Calculated properties

- Fr2NaGaF6 in Fm-3m, cubic, using the Fr2NaInF6 cell parameters: DFT (r2SCAN) softest optical mode frequency at q = 0 (negative if unstable) 58.71 1/cm